HfW2O8 (P-3m1)
functional: r²SCAN+rVV10 shifted to the HSE06 gap
refractive index at long wavelengths: 1.94
electronic permittivity: 3.77
refractive index at 589 nm: 1.98
birefringence at long wavelengths: 0.043
birefringence at 589 nm: 0.046
Abbe number: 33